amorphous InGaZnO4, In atom (bonded to 6 O; 3.10 Å from the defect) at interstitial H (charge +1; as a hydroxyl; nearest metals Zn at 2.5 Å, Zn at 2.5 Å, In at 2.6 Å, In at 2.8 Å and In at 3.1 Å)
functional: LAK on r²SCAN geometries
remark: such values missed their lab check, which had only other elements; a learned potential made the glass; includes a lasting rearrangement of the glass
C_Q(¹¹⁵In): -90 MHz